Calculated properties

ZrSi (space group Cmcm), complex of one Si atom on an Zr site and one Zr vacancy by r2SCAN (remark: this method missed its lab check on diffusion in compounds) => effective energy of formation of the defect at 300 °C, stoichiometric crystal 5.32 eV
aluminum adatom on the mixed aluminum–copper-terminated (20-1) face of CuAl in the C2/m structure, most stable displacive 1×1 reconstruction found, indexed in the β = 125° cell by RPBE (remark: not checked against measurements; this form of the face wouldn't be stable in equilibrium) => effective formation energy for the stoichiometric composition of the bulk at 300 °C, relative to that bulk 0.21 eV
the Si adatom on Si-terminated C40 VSi2(10-11), top atoms shifted to the lowest form found in the cut's own cell by RPBE (remark: not checked against measurements; uses lower magnetic states in which it wasn't relaxed; this form of the face wouldn't be stable in equilibrium) => effective formation energy for the stoichiometric composition of the bulk at 300 °C, relative to that bulk 0.10 eV
CaSi (space group Cmcm), complex of one Si atom on an Ca site and one Ca vacancy by RPBE (remark: the same calculation in r2SCAN missed its lab check on diffusion in compounds) => effective energy of formation of the defect at 300 °C, stoichiometric crystal 3.05 eV
adatom of silicon on the C54 TiSi2(111) surface with silicon as the outermost layer, ideal cut, with a the shortest axis and c the longest by PBEsol (remark: not checked against measurements; another, rearranged cut of this plane is lower) => effective formation energy for the stoichiometric composition of the bulk at 300 °C, relative to that bulk 0.38 eV
Lu surface vacancy on CrB-structured LuSi(010) with Lu termination, bulk-truncated surface, most stable termination by r2SCAN (remark: not checked against measurements; uses lower magnetic states in which it wasn't relaxed; this ideal face wouldn't be stable in equilibrium) => effective formation energy for the stoichiometric composition of the bulk at 300 °C, relative to that bulk 0.45 eV
OsAl (space group Pm-3m), complex of one Os atom on an Al site and one Al vacancy by PBEsol (remark: the same calculation in r2SCAN missed its lab check on diffusion in compounds; its lowest form is Os vacancy plus 2 × Os on Al's site) => effective energy of formation of the defect at 300 °C, stoichiometric crystal 2.21 eV
the Al vacancy on Al/Sc-terminated L12 Al3Sc(211), ideal cut, lowest-energy termination by RPBE (remark: not checked against measurements) => effective formation energy for the stoichiometric composition of the bulk at 300 °C, relative to that bulk 0.66 eV
Al adatom on the Al/Zr-terminated L1_2 Al3Zr(100) surface, bulk-truncated surface, most stable termination by PBEsol (remark: not checked against measurements) => effective formation energy for the stoichiometric composition of the bulk at 300 °C, relative to that bulk 1.06 eV
Mo adatom on Si-terminated A15 Mo3Si(111), bulk-truncated surface, most stable termination by PBEsol (remark: not checked against measurements; its lowest form is Mo on Si's site plus Si adatom; this ideal face wouldn't be stable in equilibrium) => effective formation energy for the stoichiometric composition of the bulk at 300 °C, relative to that bulk 0.54 eV
Hf vacancy on Al-terminated D022 Al3Hf(112), surface atoms displaced to the lowest-energy structure found in the as-cut cell by PBEsol (remark: not checked against measurements) => effective formation energy for the stoichiometric composition of the bulk at 300 °C, relative to that bulk 0.05 eV
CoSi (space group P213), Co vacancy by PBEsol (remark: the same calculation in r2SCAN missed its lab check on diffusion in compounds) => effective energy of formation of the defect at 300 °C, stoichiometric crystal 1.35 eV
IrSi (space group Pnma), v_Si center by PBEsol (remark: the same calculation in r2SCAN missed its lab check on diffusion in compounds; the perfect crystal would probably distort at 0 K; the crystal distorts easily, so it may depend on the cell; may not be converged with the cell's size) => effective energy of formation of the defect at 300 °C, stoichiometric crystal 2.12 eV
PdAl (space group P2_13), complex of one Pd atom on an Al site and one Al vacancy by r2SCAN (remark: this method missed its lab check on diffusion in compounds) => effective energy of formation of the defect at 300 °C, stoichiometric crystal 3.07 eV
single rhodium atom adsorbed on the Si-terminated (111) facet of RhSi in the B20 structure, bulk-truncated surface, most stable termination by PBEsol (remark: not checked against measurements; this ideal face wouldn't be stable in equilibrium) => effective formation energy for the stoichiometric composition of the bulk at 300 °C, relative to that bulk 0.07 eV
NiSi2 (space group Fm-3m), Si_i center by r2SCAN (remark: not checked against measurements; its lowest form is Si on Ni's site plus Ni interstitial; which defect holds an off-stoichiometry is unsure) => effective energy of formation of the defect at 300 °C, stoichiometric crystal 3.69 eV, binding energy Eb (Si on Ni's site and Ni interstitial, energy released on pairing) -0.06 eV
Ni5Al3 (space group Cmmm), V_Ni-V_Al divacancy, axes labelled so that a is shorter than b by r2SCAN (remark: this method missed its lab check on diffusion in compounds) => effective energy of formation of the defect at 300 °C, stoichiometric crystal 2.61 eV
TiSi (space group Pnma), V_Ti-V_Si divacancy by RPBE (remark: the same calculation in r2SCAN missed its lab check on diffusion in compounds) => effective energy of formation of the defect at 300 °C, stoichiometric crystal 3.40 eV
surface vacancy V_Hf on Hf/Si-terminated HfSi2(001) (C49 structure), unreconstructed surface by RPBE (remark: not checked against measurements; its lowest form is Si vacancy plus Si on Hf's site; this ideal face wouldn't be stable in equilibrium) => effective formation energy for the stoichiometric composition of the bulk at 300 °C, relative to that bulk 0.51 eV
Cu vacancy on Al-terminated D513 Cu2Al3(0001), surface atoms displaced to the lowest-energy structure found in the as-cut cell by r2SCAN (remark: not checked against measurements; its lowest form is Al vacancy plus Al on Cu's site; this form of the face wouldn't be stable in equilibrium) => effective formation energy for the stoichiometric composition of the bulk at 300 °C, relative to that bulk 0.64 eV
Ni3Si (space group Pm-3m), V_Ni-V_Si divacancy by RPBE (remark: the same calculation in r2SCAN missed its lab check on diffusion in compounds; uses lower magnetic states in which it wasn't relaxed) => effective energy of formation of the defect at 300 °C, stoichiometric crystal 3.23 eV
AuAl (space group P21/m), Al on Au's site paired with one Au vacancy, cell with β = 92° by PBEsol (remark: the same calculation in r2SCAN missed its lab check on diffusion in compounds) => effective energy of formation of the defect at 300 °C, stoichiometric crystal 1.72 eV
Al2Ca (space group Fd-3m), v_Al center by RPBE (remark: the same calculation in r2SCAN missed its lab check on diffusion in compounds) => effective energy of formation of the defect at 300 °C, stoichiometric crystal 1.19 eV